DFT results

| Crystal | Symmetry | System | Theory | Remark | Result |
|---|---|---|---|---|---|
| CoSi2 | Fm-3m | Ni on Si's site | RPBE | not checked against measurements | formation energy above that of the most favorable Ni site, at the Co-rich extreme where the formation energy of a native defect falls to zero 1.36 eV; formation energy above that of the most favorable Ni site, at the Si-rich extreme where the formation energy of a native defect falls to zero 2.72 eV; defect formation energy relative to the lowest-energy Ni site, with chemical potentials halfway between their extremes 2.04 eV |
| O–Co pair (neutral atoms, isolated) | - | state: lowest found, energy reference: free atoms | scalar-relativistic ωB97M-V | not checked against measurements | interaction energy at a separation of 0.9 Å 37.10 eV; interaction energy at a separation of 1 Å 20.07 eV; interaction energy at a separation of 1.1 Å 9.517 eV; interaction energy at a separation of 1.2 Å 3.170 eV; interaction energy at a separation of 1.3 Å -0.420 eV; interaction energy at a separation of 1.4 Å -2.405 eV |
| amorphous SiO2 surface with an OH density of 4.1 nm⁻² | - | reaction O-H* + HfCp(NMe2)3 → O-Hf(C5H5)(NMe2)2* + HNMe2 (HfCp(NMe2)3 = (cyclopentadienyl)tris(dimethylamido)hafnium) at a full inhibitor layer of butanoic acid (bound by nPrCOOH + OH* → C4H7O2* + H2O; 3.4 per nm²), less one molecule per cell,, 10 Pa gas pressure, 1.45 nm² cell | transition-state theory on ωB97M-V//r2SCAN+rVV10 | not checked against measurements; from a constrained structure, not a true saddle; one patch of a glass that a learned potential made; the slab has a lower form; with estimated vibrations | log10(k/s⁻¹) from the adsorbed state at 250 °C 10.9; lg(k_rev/s⁻¹), T = 250 °C 3.2; base-10 logarithm of the reactive sticking coefficient, 250 °C 0.0 |
| Hg1 In1 | R-3m | cell and coordinates from the r²SCAN meta-GGA | PBEsol + Boltzmann transport with a constant mean free path | the same calculation in r2SCAN missed its lab check | ordinary RH (B ∥ a, B → 0, 295 K) -0.438 ×10⁻¹⁰ m³/C; ordinary part of the weak-field Hall coefficient at 295 K for H//c (RH < 0 if electron-like) -0.417 ×10⁻¹⁰ m³/C; orientation-averaged normal Hall coefficient at 295 K (low field, negative for n-type conduction) -0.431 ×10⁻¹⁰ m³/C |